DFT results

trigonal Ge<sub>2</sub>O<sub>6</sub>Ru (space group P-31m, trigonal) was studied in DFT-r2SCAN (remark: the magnetic order is undecided), where its magnetization M equals 0.00 μB per atom.
ScIn4N5 (space group Pm) was studied in DFT-r2SCAN, where its magnetization M equals 0.00 μB per atom.
cubic Fe<sub>5</sub>O<sub>12</sub>Y<sub>3</sub> (space group Ia-3d, cubic) was studied in r2SCAN+U, where its magnetization M equals 0.25 μB per atom. In the lab, it shows a saturation moment per atom of 0.25 μB (garnet).
Within DFT-PBEsol, Li4ZnTi8V4N17 (space group I4/m) is found to have a magnetization M of 0.00 μB per atom.
triclinic FeO<sub>5</sub>V<sub>2</sub> (space group P-1, triclinic) was studied in r2SCAN+U, where its magnetization M equals 0.25 μB per atom.
Within DFT-r2SCAN, cubic AlCoMn<sub>2</sub> (space group F-43m, cubic) is found to have a magnetization M of 0.49 μB per atom. In experiments on it, the saturation moment per atom is 0.5 μB (inverse Heusler).
Within DFT-r2SCAN, BaZnO2 (space group P3121) is found to have a magnetization M of 0.00 μB per atom.
FeAgGeO₄ (space group I4̄) was studied in r2SCAN+U, where its magnetization M equals 0.00 μB per atom.
PdTe2O5 (space group P-421m) was studied in HSE06+D3, where its magnetization M equals 0.00 μB per atom.
tetragonal Cr<sub>2</sub>Ga<sub>3</sub>Si (space group P4mm, tetragonal) was studied in DFT-r2SCAN, where its magnetization M equals 0.00 μB per atom.
LaYRhAl4Si2 (space group Amm2) was studied in DFT-r2SCAN, where its magnetization M equals 0.00 μB per atom.
Within HSE06+D3, C30H10O2N10S12 (space group P-1) is found to have a magnetization M of 0.00 μB per atom.
Within r2SCAN+U, monoclinic NiO<sub>5</sub>SiTi (space group C2/m, monoclinic) is found to have a magnetization M of 0.00 μB per atom.
SrCoO2F (space group P4/nmm) was studied in r2SCAN+U (remark: the magnetic order is undecided), where its magnetization M equals 0.00 μB per atom.
Within DFT-r2SCAN, Mg2CrAu (space group Fm-3m) is found to have a magnetization M of 0.00 μB per atom.
rhombohedral Mn<sub>3</sub>O<sub>6</sub>S (space group R3, rhombohedral) was studied in r2SCAN+U, where its magnetization M equals 0.00 μB per atom.
rhombohedral B<sub>2</sub>NiO<sub>6</sub>Si (space group R-3, rhombohedral) was studied in DFT-HSE06 (remark: the magnetic order is undecided), where its magnetization M equals 0.20 μB per atom.
Within r2SCAN+U, triclinic Fe<sub>3</sub>GaInO<sub>6</sub> (space group P1, triclinic) is found to have a magnetization M of 0.00 μB per atom.
Within r2SCAN+rVV10, Y2ZrGeTe6 (space group C2) is found to have a magnetization M of 0.00 μB per atom.
rhombohedral Al<sub>2</sub>Fe<sub>2</sub>Mn<sub>2</sub>MoTa (space group R-3m, rhombohedral) was studied in DFT-r2SCAN, where its magnetization M equals 0.00 μB per atom.
rhombohedral CCs<sub>4</sub>I<sub>3</sub> (space group R-3m, rhombohedral) was studied in DFT-r2SCAN, where its magnetization M equals 0.00 μB per atom.
tetragonal AsCu<sub>2</sub>Tl (space group I-42d, tetragonal) was studied in r2SCAN+rVV10, where its magnetization M equals 0.00 μB per atom.
Within r2SCAN+U+rVV10, Ca3Cu8O11 (space group P2/m) is found to have a magnetization M of 0.00 μB per atom.
Within DFT-r2SCAN, rhombohedral As<sub>2</sub>BaGe<sub>2</sub>In<sub>2</sub> (space group R-3m, rhombohedral) is found to have a magnetization M of 0.00 μB per atom.
trigonal GeSr<sub>6</sub> (space group P-31m, trigonal) was studied in DFT-r2SCAN (remark: the magnetic order is undecided), where its magnetization M equals 0.29 μB per atom.
tetragonal CrRhSn<sub>2</sub> (space group P4/mmm, tetragonal) was studied in DFT-r2SCAN, where its magnetization M equals 0.00 μB per atom.
hexagonal NiS<sub>5</sub>Si<sub>2</sub> (space group P6<sub>3</sub>/mmc, hexagonal) was studied in r2SCAN+rVV10, where its magnetization M equals 0.00 μB per atom.
Within DFT-PBEsol, MgZn3S4 (space group C2) is found to have a magnetization M of 0.00 μB per atom.
Within r2SCAN+U, orthorhombic Fe<sub>5</sub>O<sub>8</sub> (space group Pmna, orthorhombic) is found to have a magnetization M of 0.31 μB per atom.
Zr10O14N2Se3 (space group I-4m2) was studied in r2SCAN+rVV10, where its magnetization M equals 0.00 μB per atom.
spinel N<sub>4</sub>Sn<sub>3</sub> (space group Fd-3m, cubic) was studied in DFT-r2SCAN, where its magnetization M equals 0.00 μB per atom.
monoclinic AuMnNbSiSn (space group P2<sub>1</sub>/m, monoclinic) was studied in DFT-r2SCAN, where its magnetization M equals 0.00 μB per atom.